First-principles data

Formula, Space group, Case, Method, Elastic strain energy [meV per atom], Uniaxial stress (tension positive) [GPa]
GeSi2N4, R3m, -1.2% uniaxial strain along [1-100], GFN1-xTB (tight binding), 1.689, -4.857